| Formula | Case | Functional | Remark | Result |
|---|---|---|---|---|
| amorphous InGaZnO4 with a low mass density of 5.24 g cm⁻³ | O atom (bonded to 1 Ga and 2 Zn; 3.13 Å from the defect) at interstitial H (charge -1; as a hydroxyl; nearest metals Zn at 2.5 Å, Zn at 2.6 Å, In at 2.8 Å, Ga at 2.9 Å and Zn at 3.1 Å) | r2SCAN | such values missed their lab check; a learned potential made the glass; the structure isn't a minimum in HSE06; metals trap two of the electrons, and in HSE06 such forms are almost never as stable as charge +1 | ¹⁷O quadrupole coupling constant (C_Q) 4.59 MHz; asymmetry parameter of the nuclear quadrupole interaction 0.43 |
| W(110), with half a layer of O in threefold hollows (2×1) | surface O atom (bonded to 3 W, and to Mo of the adsorbate; 0.1 Å above the adsorbate-free surface's top heavy atom) beside the adsorbed product of the step MoO2Cl2 → MoO2Cl* + Cl*, coverage 0.88 per nm² | r2SCAN on r2SCAN+rVV10 geometries | the product may have lower forms | Bader effective charge of oxygen in the ground state -1.18 e; Bader charge of O with the core hole (hole charge included) -0.79 e |
| amorphous In-Ga-Zn oxide (In:Ga:Zn = 3:1:1) | Ga atom (neighbours O at 1.82, 1.82 and 1.91 Å; H at 1.56 Å; nearest metal In at 3.01 Å; 1.56 Å from the defect) at an O vacancy holding one H (charge +1; as H on metal; the missing O was bonded to 2 In, 1 Ga and 1 Zn; nearest metals Ga at 1.7 Å, In at 2.2 Å, In at 2.3 Å, Zn at 2.7 Å and Ga at 3.2 Å) | LAK ΔSCF on r2SCAN geometries | not checked against measurements; a learned potential made the glass; includes a lasting rearrangement of the glass; without the cell's charged background, about 0.2 eV higher per unit of positive charge | Ga 2p core-level shift (CLS) from the mean Ga binding energy in the pristine film 0.26 eV |
| α-AlF3(01-12), six-coordinated site | ligand transfer F* + Ga(CH3)3 → CH3* + GaF(CH3)2, which hands CH3 to a top Al atom (originally bonded to 6 F), lateral cell area of 1.92 nm² | r2SCAN+rVV10 | this method missed its lab check on barriers; a higher saddle may lie on the way; a more strongly bound state lies off this path; the barrier may be largely the molecule's release from another site; the saddle may be that of another motion | highest overall barrier between any state and a later state, with the desorption step counted 2.35 eV |
| α-cristobalite SiO2(101) with 4.9 single silanols per nm² | band of the O-H stretch of weakly hydrogen-bonded OH bonded to Si (the higher in wavenumber of 2 such; 3 modes per cell) at the reacting site before the step O-H* + MoCl5 → O-MoCl4* + HCl, 1.6 nm² cell | r2SCAN+rVV10 | - | average bond length for the stretching mode 0.964 angstrom; axial component of the bond's Cartesian interatomic force constant 48.9 eV/Å²; H-bond contact distance between H and O 2.55 angstrom |
| clean Si(001)-2×1 | band of the C-Si stretch of SiH3 bonded to C (mixed with the skeletal bend at C bonded to four Si; one mode per cell) at the reacting site after the step SiH4(g) → SiH3* + H* (at the two atoms of one dimer (bare Si and bare C)), 2.4 nm² cell | rev-vdW-DF2 | another conformer than in r2SCAN+rVV10; the product may have lower forms | band position (harmonic approximation) 723 cm⁻¹ |
| 2H-AlN | Ca–vacancy complex (CaAl–VAl), total magnetic moment 1 μB for q = +1 and 0 μB for q = 0 | r2SCAN | the same atoms are lower as another defect; this method missed its lab check | (+/0) charge transition level above the VBM 0.91 eV; donor ionization energy (+/0) 4.00 eV |
| hydroxylated α-Al2O3(0001), with 15.3 bridging OH per nm² | C atom (bonded to H, 2 C and Mg; one of 3 alike) of intact adsorbed MgCp2, coverage 0.73 per nm² | HSE06 ΔSCF on r2SCAN+rVV10 geometries | not checked against measurements; partly dissociated, with a bond stretched by over 18% | C 1s core-level shift with respect to C bound to H, 2 C and Mg in gas-phase magnesocene -3.21 eV |